DFT results

DFT-r2SCAN gives MgScNO (No. 123) a lowest optical phonon frequency at Γ (imaginary shown as negative) of 254.4 cm^-1, a mean phonon thermal conductivity κph at a temperature of 300 K of 26.84 W m⁻¹ K⁻¹, a κL perpendicular to c at 300 K of 27.08 W m⁻¹ K⁻¹, a lattice contribution to the c-axis thermal conductivity at 300 K of 26.35 W m⁻¹ K⁻¹ and an isotopically pure lattice thermal conductivity κ_pure at 300 K, averaged over x, y and z of 27.43 W m⁻¹ K⁻¹. DFT-r2SCAN predicts that CaSnS2 (No. 123) has a lowest optical phonon frequency at Γ (imaginary shown as negative) of -65.15 cm^-1. EAM (force field) gives WPt5 (No. 189) (under uniaxial strain of +3% in the [1-100] direction, other dimensions fixed) a lowest optical phonon frequency at Γ (imaginary shown as negative) of 35.16 cm^-1. DFT-PBEsol predicts that MgHgS2 (P-4m2) (at 4 GPa) has a lowest optical phonon frequency at Γ (imaginary shown as negative) of 38.26 cm^-1. HSEsol+SOC predicts that IrPdCuGa (F-43m) has a lowest optical phonon frequency at Γ (imaginary shown as negative) of 157.4 cm^-1. DFT-HSE06 predicts that Ca4Fe (No. 221) has a lowest optical phonon frequency at Γ (imaginary shown as negative) of 49.47 cm^-1. DFT-r2SCAN predicts that GaAl3N4 (P3m1) (at 20 GPa) has a lowest optical phonon frequency at Γ (imaginary shown as negative) of 137.0 cm^-1, a mean phonon thermal conductivity κph at a temperature of 300 K of 213.7 W m⁻¹ K⁻¹, a κL perpendicular to c at 300 K of 262.0 W m⁻¹ K⁻¹, a lattice contribution to the c-axis thermal conductivity at 300 K of 116.9 W m⁻¹ K⁻¹ and an isotopically pure lattice thermal conductivity κ_pure at 300 K, averaged over x, y and z of 225.2 W m⁻¹ K⁻¹. DFT-PBEsol gives Al5N3PAs (No. 44) a lowest optical phonon frequency at Γ (imaginary shown as negative) of 71.88 cm^-1. DFT-PBEsol predicts that YBiO2S (P3m1) has a lowest optical phonon frequency at Γ (imaginary shown as negative) of 95.47 cm^-1, an average ε∞ of 7.421, a mean phonon thermal conductivity κph at a temperature of 300 K of 5.670 W m⁻¹ K⁻¹, a κL perpendicular to c at 300 K of 6.142 W m⁻¹ K⁻¹, a lattice contribution to the c-axis thermal conductivity at 300 K of 4.726 W m⁻¹ K⁻¹ and an isotopically pure lattice thermal conductivity κ_pure at 300 K, averaged over x, y and z of 5.677 W m⁻¹ K⁻¹. DFT-r2SCAN gives PtNiCuAl3 (No. 99) a lowest optical phonon frequency at Γ (imaginary shown as negative) of 90.29 cm^-1. DFT-PBEsol predicts that Y2Pt3AuAl2 (P3m1) has a lowest optical phonon frequency at Γ (imaginary shown as negative) of 65.91 cm^-1, an e-ph resistivity at 300 K (I ∥ ab) of 16.81 micro-ohm cm, a phonon-limited resistivity along the c axis at 300 K of 36.83 micro-ohm cm, a λe-ph of 0.367 and a conduction-electron mean free path at 300 K of 7.293 nm. DFT-PBEsol gives Ag2O3 (Fdd2) a lowest optical phonon frequency at Γ (imaginary shown as negative) of 104.8 cm^-1. DFT-PBEsol gives SrMg3SnN4 (No. 8) (+0.75% (001) biaxial strain) a lowest optical phonon frequency at Γ (imaginary shown as negative) of 56.32 cm^-1. DFT-r2SCAN predicts that SrMg2Sn2 (I4/mmm) (+2.4% uniaxial strain along [110], other dimensions held) has a lowest optical phonon frequency at Γ (imaginary shown as negative) of 43.99 cm^-1. DFT-PBEsol gives InTaO4 (F-43m) a lowest optical phonon frequency at Γ (imaginary shown as negative) of 19.90 cm^-1. N12 gives Cu2ZnSnS2Te2 (No. 42) a lowest optical phonon frequency at Γ (imaginary shown as negative) of 58.52 cm^-1. DFT-r2SCAN gives WPdNi (No. 63) a lowest optical phonon frequency at Γ (imaginary shown as negative) of 77.91 cm^-1. PET-OMat-S (machine-learned potential) gives B3P2N (No. 156) a lowest optical phonon frequency at Γ (imaginary shown as negative) of 133.7 cm^-1. r2SCAN+D3(BJ) gives SOCl2 (No. 11) a lowest optical phonon frequency at Γ (imaginary shown as negative) of 39.81 cm^-1. DFT-PBEsol predicts that BaMg2Bi2 (No. 139) has a lowest optical phonon frequency at Γ (imaginary shown as negative) of 52.71 cm^-1. r2SCAN+D3(BJ) gives Pb2CdI6 (No. 162) (-0.75% (0001) biaxial strain) a lowest optical phonon frequency at Γ (imaginary shown as negative) of 18.50 cm^-1. DFT-HSE06 gives SrO2 (No. 63) a lowest optical phonon frequency at Γ (imaginary shown as negative) of 100.7 cm^-1. DFT-HSE06 gives Mg3CdHg2S6 (No. 12) a lowest optical phonon frequency at Γ (imaginary shown as negative) of 44.92 cm^-1. DFT-PBEsol gives V4CoAg (No. 123) a lowest optical phonon frequency at Γ (imaginary shown as negative) of 64.55 cm^-1. DFT-HSE06 gives PdGe2 (Pnnm) a lowest optical phonon frequency at Γ (imaginary shown as negative) of 54.15 cm^-1. PET-OMat-S (machine-learned potential) gives HfNbV4 (No. 216) a lowest optical phonon frequency at Γ (imaginary shown as negative) of 150.4 cm^-1. DFT-PBEsol gives SrMg2Bi2 (No. 139) (+2% (001) biaxial strain) a lowest optical phonon frequency at Γ (imaginary shown as negative) of 49.06 cm^-1. SevenNet-0 (machine-learned potential) gives RbAlC2O6 (No. 148) a lowest optical phonon frequency at Γ (imaginary shown as negative) of 71.59 cm^-1. DFT-r2SCAN gives NaTlSSe (No. 24) a lowest optical phonon frequency at Γ (imaginary shown as negative) of 51.45 cm^-1. DFT-PBEsol predicts that CaSn2Se3 (No. 71) has a lowest optical phonon frequency at Γ (imaginary shown as negative) of 57.37 cm^-1. DFT-r2SCAN gives MgZnSn2As4 (I-4) a lowest optical phonon frequency at Γ (imaginary shown as negative) of 65.30 cm^-1. PET-OMAD-S (machine-learned potential) gives BaSnS2 (No. 6) a lowest optical phonon frequency at Γ (imaginary shown as negative) of 63.68 cm^-1.